Computed values

DFT (LDA) predicts that charge-compensated Gd-doped tetragonal Hf0.5Zr0.5O2 (P42/nmc) with Gd on 12.5% of cation sites and vacancies on 3.12% of O sites (epitaxially strained to the (001) plane of the polar phase at 0% biaxial strain, in its own lowest-energy orientation, single Hf14Zr14Gd4O62 SQS) (remark: the same calculation in r2SCAN+rVV10 missed its lab check; the tetragonal cell is distorted, and is tetragonal only on average) has an energy relative to the polar orthorhombic Pca2_1 film of -21.3 meV per formula unit. hybrid DFT (HSE06) gives the Si-Si pair (SiHf–SiHf) in HfSiO4 (space group I41/amd, #141) (lowest-energy configuration for each charge state) (remark: not checked against measurements) a lowest eigenvalue of the elastic dipole tensor in charge state 0 (positive for lattice expansion) of -44.4 eV, a P2 (q = 0), elastic dipole tensor eigenvalue with P1 ≤ P2 ≤ P3 (positive for expansion) of -9.8 eV and an elastic dipole tensor, max. principal value (q = 0, > 0 for expansion) of 6.4 eV. r²SCAN on HSE06 geometries predicts that the Ti-vacancy pair (TiMg–VMg) in rock-salt MgO (charge -1, spin 1/2, about Cs symmetry, nucleus: Ti with 6 O at 1.95 to 2.17 Å, part of the defect and with the most spin) has an atomic spin population (Voronoi partitioning) of 0.885 electrons. r²SCAN+rVV10 predicts that HfO2 in the polar orthorhombic Pca2_1 structure with Al replacing 3.12% and Y replacing 3.12% of the cations, charge-balanced by vacancies on 1.56% of the O sites (cell and ions relaxed to zero stress, single Hf30AlYO63 SQS cell) has an effective coordination number (ECN) of Al of 4.9, a mean bond length at Al sites of 1.882 angstrom, an effective coordination number (ECN) of Hf of 6.6, a mean bond length at Hf sites of 2.126 angstrom, an effective coordination number (ECN) of Y of 6.8 and a mean bond length at Y sites of 2.257 angstrom. rev-vdW-DF2 predicts that the band of the bend of CH bonded to two C and two Ta (mixed with the C-C stretch of CH bonded to two C and two Ta; the 7th highest in wavenumber of 9 such; one mode per cell) at the reacting site after the step RuCp2 → Ru(C5H5)* + C5H5* on Ta(110) with no preadsorbed species (supercell cross-section 1.2 nm²) (remark: such values missed their lab check in r2SCAN+rVV10; the product may have lower forms) has a vibrational frequency in the harmonic approximation of 801 cm-1. PBEsol (partly with r²SCAN force constants) + T-matrix and Boltzmann transport predicts that Co incorporated on the C sublattice (CoC) in β-SiC (1×10²⁰ defects per cm³, +2 charge state, spin 1/2, Co relaxed to an interstitial-like position next to its vacated site, excluding scattering by free carriers) (remark: the same calculation in r2SCAN missed its lab check on dopants that give free carriers; the defect's scattering is probably a little low; leaves out scattering by the defect's spin or reorientation; from a small supercell, whose images affect the defect strongly; the force constants are rough; sensitive to a small gap between the defect's levels) has a mean phonon-defect scattering rate τ⁻¹ at a frequency of 2 THz of 1.3 ns⁻¹, a mean phonon-defect scattering rate τ⁻¹ at a frequency of 3 THz of 22 ns⁻¹, a mean phonon-defect scattering rate τ⁻¹ at a frequency of 4 THz of 180 ns⁻¹, a mean phonon-defect scattering rate τ⁻¹ at a frequency of 6 THz of 200 ns⁻¹, a mean phonon-defect scattering rate τ⁻¹ at a frequency of 8 THz of 190 ns⁻¹ and a mean phonon-defect scattering rate τ⁻¹ at a frequency of 12 THz of 180 ns⁻¹. hybrid DFT (HSE06) predicts that C on B's site next to a vacancy of B in BN (space group F-43m) (charge +1, spin 3/2, about Cs symmetry, nucleus: B with 4 N at 1.53 to 1.58 Å, 1.53 Å from the atom with the most spin) has a CQ(¹¹B) of 0.28 MHz, an EFG asymmetry (Vxx − Vyy)/Vzz of 0.47, an atomic spin population (Voronoi partitioning) of -0.005 electrons, a l = 0 projected spin population in the atom's PAW sphere of -0.004 electrons and a l = 1 component of the spin population in the atom's PAW sphere of -0.011 electrons. hybrid DFT (HSE06) gives Ta on Hf's site next to interstitial O in HfZrO4 (space group Pc) (polar orthorhombic phase, Hf and Zr in alternate (001) planes, charge -2, spin 1/2, about C1 symmetry, nucleus: Ta with 8 O at 2.00 to 2.65 Å, part of the defect and with the most spin) an atomic spin population (Voronoi partitioning) of 0.686 electrons, a l = 0 projected spin population in the atom's PAW sphere of 0.100 electrons, a Nd↑ − Nd↓ in the atom's PAW sphere of 0.666 electrons and a f-orbital spin population in the atom's PAW sphere of 0.001 electrons.